Calculated properties

According to r2SCAN+rVV10, the band of the antisymmetric C-H stretch of CH2 bonded to C and Ir (one mode per cell) at the reacting site after the step Ru(EtCp)2 → C14H17Ru* + H* (Ru(EtCp)2 dissociates at a C-H bond of an ethyl's CH3) on bare Ir(111) (1.0 nm² cell) (remark: such values missed their lab check in r2SCAN+rVV10; the product may have lower forms) has a harmonic wavenumber of 3029 1/cm, an anharmonic wavenumber estimated from a Morse potential of 2888 1/cm and a harmonic wavenumber after deuteration (H → D) of 2245 1/cm.